DFT results

compound & system & method & remark & segregation energy from a substitutional site in bulk Mo (negative if bound) [eV] \\
\hline
W at the bcc Mo Σ11 (113)[1-10] symmetric tilt boundary & substituting for Mo 3.8 Å from the boundary plane, one solute atom per 0.99 nm² & r2SCAN & this method missed its lab check & 0.01 \\